DFT results

At the PBEsol level, CaNbNO<sub>2</sub> in No. 99 shows a static dielectric constant ε<sub>0</sub> of 23.2. At the PBEsol level, Mo<sub>2</sub>RuIr<sub>5</sub>Al<sub>4</sub> in No. 139 (under uniaxial strain of -1.6% in the [100] direction) shows a cell volume per atom of 13.6 Å^3/atom. At the LDA level, chalcopyrite Ga<sub>0.5</sub>Al<sub>0.5</sub>As shows a cell volume per atom of 22.4 Å^3/atom. At the r2SCAN level, LaPdZnPb2 in I-4m2 shows a density of states within about 0.2 eV of the Fermi energy of 0.286 states/eV per atom. According to mTASK, Mg5ZnO6 in P4/mmm (+1% biaxial strain in the (001) plane) has a calculated band gap E<sub>g</sub> of 4.63 eV. According to BLYP, cubic perovskite cesium magnesium trichloride has an effective mass of electrons of 0.36 mₑ. According to mBEEF, CaSbNO<sub>2</sub> in No. 46 has a cell volume per atom of 12.6 Å^3/atom. At the PET-OMat-S (machine-learned potential) level, V<sub>6</sub>IrCo in No. 200 shows a formation enthalpy of -0.33 eV per atom. At the PET-OMat-S (machine-learned potential) level, Cd<sub>3</sub>Hg<sub>3</sub>Se<sub>5</sub>Te in No. 156 ((10-10) biaxial strain, ε = -0.5%) (remark: without LO-TO splitting) shows a top zone-centre optical mode of 175 cm^-1. At the PBEsol level, Sr<sub>6</sub>S<sub>5</sub>Se in No. 12 shows a speed of sound (shear waves, polycrystal) of 2.932 km/s and a Debye temperature Θ<sub>D</sub> from the average sound velocity of 322.0 K. According to PET-OMat-S (machine-learned potential), HgGa<sub>2</sub>S<sub>2</sub>Se<sub>2</sub> in No. 5 has a lowest optical-branch frequency at the BZ center (negative for an imaginary mode) of 46.50 cm^-1. At the AFQMC level, NaAlS<sub>2</sub> in No. 166 shows a cohesion energy of 3.814 eV per atom. At the TASK level, zinc blende gallium(III) nitride ((110) biaxial strain, ε = -1.2%) shows a calculated minimum direct band gap of 2.834 eV. Experiment gives unstrained GaN (zincblende, F-43m) a band gap of 3.3 eV (0 K, direct). According to PBEsol, ordered Mg<sub>0.2</sub>Cd<sub>0.8</sub>O in No. 82 has a cell volume per atom of 15.1 Å^3/atom. At the r2SCAN level, ScRh2CuB in P4/mmm shows a density of states within about 0.4 eV of the Fermi energy of 0.335 states/eV per atom and a highest Γ-point phonon frequency of the simulation cell of 695.9 cm^-1. At the PBEsol+D3 level, MgZn<sub>3</sub>Se<sub>2</sub>Te<sub>2</sub> in No. 156 (in the CdZn<sub>3</sub>Se<sub>2</sub>Te<sub>2</sub> lattice) shows a calculated band gap E<sub>g</sub> of 0.37 eV.